Computed values

H interstitial in low-density amorphous InGaZnO4 (4.75 g/cm³), averaged across samples / HSE06 (remark: a learned potential made the glass; the activation energy is too high, to judge by measurements) / long-range migration barrier from the deepest site (charge +1): 1.61 eV